First-principles data

Formula & Space group & System & Method & Result \\
\hline
(100)-oriented Zr$_2$Ge surface & #139 & 7.8 Å slab & r2SCAN+rVV10 & near-Fermi-level density of states (DOS, window half-width ≈ 0.2 eV) 1.151 states/eV per atom \\
(010)-oriented K$_2$S$_2$O$_5$ surface & #11 & 9.2 Å slab & r2SCAN+rVV10 & EA 2.32 eV \\